formula  theory  VBO (film relative to the substrate) [eV]  CBO (film relative to the substrate) [eV]
film of SiS₂ (110) on cubic HfO₂ (110), fit 2  r2SCAN+rVV10 with HSE06 band edges  -0.917  -2.47
film of ScAuSn (110) on Ga₂AsP (100) [zincblende (110)]  r2SCAN+rVV10 with HSE06 band edges  0.961  -0.643